DFT results

Calculations on tetragonal Co-Ag-Zn compound CoAg3Zn4 (P4/mmm) with HSE06 yield a mean density of states in a window of roughly ±0.2 eV centred on E_F of 0.222 states/eV per atom. Calculations on the (10-10) surface plane of hexagonal Y-Rh-Au compound Y3Rh2Au3 (P-62m) (6.2 Å thick) with r2SCAN yield a mean density of states in a window of roughly ±0.2 eV centred on E_F of 0.512 states/eV per atom. Calculations on a neutral platinum antisite on the gallium site (PtGa) in trigonal strontium platinum gallium germanide Sr3PtGa3Ge2 (P31m) (27-atom supercell, referenced to the pure elements) with HSE06 (remark: doubtful: it includes the strain energy of another functional's geometry) yield a formation energy E_f of -0.31 eV. With PBEsol+DMFT, we obtain for the (110) surface plane of tetragonal Ni-In-Al compound Ni3InAl2 (P4/mmm) (4.1 Å thick) a maximum dynamically screened moment of a d shell in the paramagnetic state of 0.097 μB, a highest instantaneous on-site magnetic moment of the d electrons of 0.956 μB and a quasiparticle mass enhancement of 1.280. Calculations on the (010) surface plane of monoclinic francium copper arsenide FrCuAs (C2/m) (8.3 Å thick) with r2SCAN yield an electron work function of 3.81 eV. Calculations on the (100) surface plane of orthorhombic Ti-Al compound TiAl5 (Cmmm) (7.9 Å thick) with BEEF-vdW (remark: doubtful: it includes the strain energy of another functional's geometry) yield an E_surf of 1.41 J/m^2. With HSE06, we obtain for the (101) surface plane of tetragonal hafnium silicide Hf3Si2 (P4/mbm) (4.8 Å thick) a mean density of states in a window of roughly ±0.2 eV centred on E_F of 0.510 states/eV per atom. With r2SCAN, we obtain for Sr substituting for Ba in Ba2ZnReO6 (Fm-3m) (1 in 8) a calculated width of the largest electronic gap close to E_F of 2.083 eV and a calculated electronic gap between occupied and empty levels of 0.000 eV. With PET-OMat-S (machine-learned potential), we obtain for the (010) surface plane of orthorhombic Mn-Fe-Co compound Mn2Fe2Co (Fmmm) (3.9 Å thick) an E_surf of 2.39 J/m^2. Calculations on the (11-20) surface plane of rhombohedral niobium palladium sulfide Nb3PdS6 (R-3) (8.7 Å thick) with r2SCAN yield an electron work function of 5.35 eV. Calculations on a free-standing 2D crystal of rhombohedral indium sulfide InS (R-3m) (2 monolayers) with OFR2 yield an electron effective mass m* of 0.22 m_0. With r2SCAN, we obtain for the (110) surface of Ti2CrAg (P4/mmm) (8.5 Å film) an E_surf of 2.02 J/m^2.